DFT-r2SCAN run on LaHf₂Co₉ (R3̄m) finished: field gradient Vzz (La) = 4.41 ×10²¹ V/m², field gradient's asymmetry (La) = 0.00, quadrupole coupling size (La) = 22.0 MHz, highest NQR line (La) = 4.71 MHz, field gradient Vzz (Hf) = 7.51 ×10²¹ V/m², field gradient's asymmetry (Hf) = 0.00
r2SCAN+rVV10 run on Ta₂NbSe₆ (C2/m) finished: bulk modulus = 42 GPa